First-principles data

- surface-fluorinated monoclinic HfO₂(1̄11) (F coverage: 18.3 atoms/nm²), ligand transfer F* + GeCl4 → Cl* + GeFCl3, which hands Cl to a top Hf atom (originally bonded to 5 F and 3 O), 1.31 nm² cell: HSE06-D3(BJ)//r2SCAN+rVV10 (remark: not checked against measurements; the starting site has a lower form; the surface is metastable, as it has a lower form) initial-state adsorption energy E_ads (negative values indicate binding) -0.60 eV, energy change from the separated reactants to the products as adsorbed, desorption not included 0.09 eV, ΔE_r between separated reactants and separated products, surface in its lowest-lying structure found 0.45 eV
- bixbyite In₂O₃, Si atom occupying an In lattice site, S6-symmetric In site, charge +1: r2SCAN meta-GGA Si–O distance to the 6 nearest O neighbors 1.86 Å, spring constant along the Si–O axis for each of the 6 nearest O atoms 1.1 eV/Å²
- amorphous InGaZnO₄ cooled from the melt at 270 K/ps, O atom (bonded to 2 In and 1 Zn; 3.30 Å from the defect) at an O vacancy (charge +2; the missing O was bonded to 1 In and 2 Zn; nearest metals Zn at 1.9 Å, Zn at 2.3 Å, In at 2.4 Å, Zn at 3.3 Å and In at 3.3 Å): LAK on r2SCAN geometries (remark: such values missed their lab check; a learned potential made the glass) ¹⁷O quadrupolar coupling constant C_Q 4.90 MHz
- polar orthorhombic (Pca21) Hf0.5Zr0.5O2 with Y on 6.25% of the cation sites, Ti on 3.12% of the cation sites and compensating vacancies on 1.56% of the O sites, stress-free, one quasi-random Zr15Hf14Y2TiO63 cell, uniform polarization reversal with oxygen crossing the cation planes, through Pbcm: GGA-PBEsol (remark: the same calculation in r2SCAN+rVV10 missed its lab check; real films switch at far lower fields) theoretical intrinsic coercivity from the steepest slope of the polarization-reversal path, forward 15.8 MV/cm, intrinsic coercive field from the maximum slope of the switching path, backward 17.4 MV/cm
- clean (010) face of orthorhombic NiSi (Pnma, shortest axis b), surface Si atom (bonded to 4 Ni and Si, and to O of the adsorbate; 0.2 Å above the adsorbate-free surface's top heavy atom; one of 2 alike) beside reacted H2O2 (split into 2 × OH (on Si)), coverage 0.89 per nm²: r2SCAN+rVV10 (remark: the thin slab distorts; the surface is metastable, as it has a lower form; other products may be lower) distance from Si to its nearest bonded Ni neighbour 2.27 Å, maximum Si–Ni bond length 2.46 Å, silicon–silicon bond length 2.51 Å, surface–adsorbate Si–O bond length 1.64 Å
- amorphous InGaZnO_x (In/Ga/Zn molar ratio 2/2/1), Ga atom (bonded to 5 O; 2.97 Å from the defect) at interstitial H (charge -1; as H on metal; nearest metals In at 2.0 Å, Ga at 2.1 Å, In at 2.2 Å, Ga at 2.6 Å and Ga at 3.0 Å): HSE06 on r2SCAN geometries (remark: such values missed their lab check; a learned potential made the glass; usually not the lowest form at this charge; the sign means little, as η is near 1) ⁷¹Ga quadrupole coupling constant (C_Q) -7.1 MHz
- amorphous InGaZnO_x (In/Ga/Zn molar ratio 2/1/1), In atom (bonded to 6 O; 3.82 Å from the defect) at an O vacancy holding one H (charge +1; as H on metal; the missing O was bonded to 3 In and 1 Ga; nearest metals In at 2.0 Å, Ga at 2.0 Å, In at 2.7 Å, In at 3.3 Å and Ga at 3.6 Å): r2SCAN meta-GGA (remark: such values missed their lab check, which had only other elements; a learned potential made the glass) ¹¹⁵In C_Q -199 MHz, quadrupolar asymmetry parameter η_Q 0.81
- gas-phase reaction WCl4 → WCl3 + Cl: ωB97M(2)//PBE0-D3(BJ) DH_298 (bond dissociation enthalpy) 368.0 kJ/mol
- gaseous MoMe(CO)2, name: dicarbonyl(methyl)molybdenum: r2SCAN-D4//ωB97X-D3(BJ) (remark: not checked against measurements) ionisation energy (vertical) 7.50 eV, first adiabatic ionization energy 7.29 eV, vertical first electron affinity 1.22 eV
- bare Mo(110), reaction Mo(cht)(CO)3 → Mo(cht)(CO)3* (between the inhibitors; Mo(cht)(CO)3 = tricarbonyl(cycloheptatriene)molybdenum) at a full inhibitor layer of trimethoxy(propyl)silane (bound by Si(nPr)(OMe)3 → SiC5H13O2* + CH2O* + ½ H2; 2.0 per nm²), 1.54 nm² cell, gas at 10 Pa: transition-state theory on r2SCAN+rVV10 (remark: not checked against measurements; from a constrained structure, not a true saddle; the inhibitors move aside, over an unknown barrier; the top may be a constrained point on the way into the layer; with estimated vibrations) log10 of the net rate per site in s⁻¹ at 150 °C, ignoring competing reactions -4.4, log10 of the net rate per site in s⁻¹ at 250 °C, ignoring competing reactions -4.4, log10 of the net rate per site in s⁻¹ at 350 °C, ignoring competing reactions -4.4
- pristine Ru(0001), reaction Ru(tmm)(CO)3 → Ru(tmm)(CO)3* (between the inhibitors; Ru(tmm)(CO)3 = tricarbonyl(trimethylenemethane)ruthenium) at a full inhibitor layer of benzaldehyde (bound by benzaldehyde → C7H5O* + ½ H2; 2.5 per nm²), less one molecule per cell,, 1.57 nm² cell, gas at 10 Pa: transition-state theory on optB88-vdW//r2SCAN+rVV10 (remark: not checked against measurements; from a constrained structure, not a true saddle; the inhibitors move aside, over an unknown barrier; the top may be a constrained point on the way into the layer; with estimated vibrations) decadic logarithm of the rate coefficient in s⁻¹ for reaction out of the adsorbed state at 250 °C 6.6
- H-terminated Si(001)-(2×1) apart from the reaction site, with one C atom in the nearest equivalent top-layer site not bonded to the reaction site, reaction Ge2H6(g) → GeH3* + GeH3* (dissociative adsorption) at the two atoms of one dimer (bare Si and bare Si), 2.36 nm² cell: RPBE//r2SCAN+rVV10 (remark: r2SCAN+rVV10 missed its lab check on barriers; a lower path may exist) energy barrier measured from the adsorbed state 0.48 eV, relative energy of the transition state (zero = separated reactants) 0.54 eV, overall barrier height, largest energy difference between any state and a later, higher one 0.54 eV
- amorphous InGaZnO_x (In/Ga/Zn molar ratio 5/1/6), O atom (bonded to 2 In and 2 Zn; 3.66 Å from the defect) at interstitial H (charge -1; as H on metal; nearest metals In at 1.9 Å, Zn at 1.9 Å, Zn at 3.0 Å, In at 3.1 Å and In at 3.3 Å): LAK on r2SCAN geometries (remark: such values missed their lab check; a learned potential made the glass; usually not the lowest form at this charge) ¹⁷O quadrupolar coupling constant C_Q 2.36 MHz
- zinc-blende SeZn (space group F4̄3m, No. 216), Co atom occupying a Zn lattice site: r2SCAN meta-GGA nearest-neighbor Co-Se distance (charge state 0) 2.43 Å, off-center distance of the Co dopant, charge state 0 0.03 Å, nearest-neighbor Co-Se distance (charge state -1) 2.39 Å, off-center distance of the Co dopant, charge state -1 0.12 Å
- wurtzite BeO (space group P6₃mc, No. 186), Y atom occupying a Be lattice site: HSE06 hybrid DFT (remark: the carriers may be the host's own; this method missed its lab check on levels) emission bandwidth at 300 K for hole capture by a center of charge 0 0.80 eV
- gaseous MoO2Cl2(NHMe2), name: dichloro(dimethylamine)dioxomolybdenum: B2GP-PLYP-D3(BJ)//ωB97X-D3(BJ) (remark: not checked against measurements; spin-contaminated) ionisation energy (vertical) 11.02 eV
- bare Co(0001) surface, surface Co atom (bonded to 9 Co, and to S of the adsorbate; 0.1 Å above the adsorbate-free surface's top heavy atom) beside reacted H2S (split into S (on Co) and 2 × H (on Co)), coverage 1.19 per nm²: RPBE ΔSCF on r2SCAN+rVV10 geometries (remark: its calibration, in a metal, may not carry over; other products may be lower; about the mean of a spin-split line) Co 2p3/2 BE (vs. E_F, one-point calibration to experiment) 778.25 eV
- Ga–N bond cleavage in Ga(OH)₂(H₂O)-NHGa(OH)₂(H₂O) (a cluster model of GaN) by H₂SO₄ in aqueous solution, 3 further explicit waters, etchant at 1 mol/L, its parts already together, a path on which the metal first binds the new group: ωB97M-V/SMD//B3LYP-D4 (remark: this method missed its lab check; includes the metal's uptake of water; the metal may hold too few waters; forms with a further bridge, which can be much lower, were left out) Gibbs energy change ΔG for forming the prereaction complex from the separated reactants at 25 °C -36.8 kJ/mol, free energy at 25 °C of the intermediate with the bond unbroken and a new non-aqua ligand on the metal centre, relative to the isolated reactants -67.3 kJ/mol, free energy of the second transition state (Ga–N bond breaking) relative to the isolated reactants at 25 °C -2.5 kJ/mol, ΔG of the product complex vs. separated reactants (25 °C) -68.6 kJ/mol
- O-deficient, Ga-doped monoclinic Hf₀.₅Zr₀.₅O₂ (P21/c), 12.5% of cation sites holding Ga and 3.12% of O sites empty for charge neutrality, clamped to the polar phase's (111) plane at +2% biaxial strain, in its own lowest orientation, one quasi-random Hf14Zr14Ga4O62 cell: r2SCAN meta-GGA (remark: not checked against measurements) minimum pseudocubic lattice parameter 4.931 Å, intermediate pseudocubic lattice constant 5.153 Å, pseudocubic long-axis length 5.322 Å
- bare MgO(100), N atom (bonded to 3 H, and to Mg of the surface) of intact adsorbed NH3, coverage 0.71 per nm²: r2SCAN+rVV10 nitrogen–hydrogen bond length 1.01 Å, adsorbate–surface N–Mg bond length 2.23 Å, height along the surface normal, measured from the adsorbate-free slab's topmost heavy atom 2.3 Å
- SiO₂ in the amorphous state, one triplet O2 molecule, at one cell's bottleneck, in a ring of 9 Si and 9 O atoms, centred 2.66 Å from the nearest atom of the undisturbed glass, closest contact O to O 2.73 Å: r2SCAN+rVV10 (remark: not checked against measurements; a learned potential made the glass; the search can miss sites where the gas takes an electron or reacts) permeation barrier (highest point on the lowest-barrier path through the glass, relative to the free gas) -0.10 eV, overall diffusion barrier along the optimal minimum-energy path (MEP) through the glass, referenced to the lowest-energy site 0.17 eV, change in the permeation barrier due to zero-point motion 0.03 eV
- the reaction CH3CH(C)NCHC* + O* → CH3C(C)NCHC* + OH* on Ni(111): RPBE//rev-vdW-DF2 (remark: not checked against measurements) energy of reaction with all species adsorbed separately -0.26 eV
- O-deficient, Sc-doped monoclinic Hf₀.₅Zr₀.₅O₂ (P21/c), 12.5% of cation sites holding Sc and 3.12% of O sites empty for charge neutrality, clamped to the polar phase's (111) plane at +2% biaxial strain, in its own lowest orientation, one quasi-random Hf14Zr14Sc4O62 cell: r2SCAN+rVV10 CN_eff(O) 3.4, mean bond length of oxygen atoms 2.123 Å
- bare TiN(100), bis(ethylcyclopentadienyl)ruthenium adsorbed on a full inhibitor layer of butylamine (bound by BuNH2 → C4H10N* + ½ H2; 5.6 per nm²), less one molecule per cell,, 1.78 nm² cell: transition-state theory on r2SCAN+rVV10 (remark: not checked against measurements; with estimated vibrations) Arrhenius E_a for molecular desorption at 250 °C 0.78 eV, log10 of the prefactor of molecular desorption in s⁻¹ at 250 °C 18.2, log10 k_des (k_des in s⁻¹) for desorption of the intact molecule at 150 °C 8.9, log10 k_des (k_des in s⁻¹) for desorption of the intact molecule at 250 °C 10.7, log10 k_des (k_des in s⁻¹) for desorption of the intact molecule at 350 °C 11.9